First-principles data

When a neutral F vacancy in PtAgF6 in R-3 (32-atom cell, from the pure elements) is calculated with r²SCAN+SOC (remark: doubtful: it includes the strain energy of another functional's geometry), the formation energy E_f is 2.90 eV.